Computed values

TASK run on silver hexacyanoiridate(III) (Ag3Ir(CN)6) [No. 162] finished: computed energy band gap = 4.75 eV
r²SCAN run on SrPtGa [No. 62] finished: computed energy band gap = 0.00 eV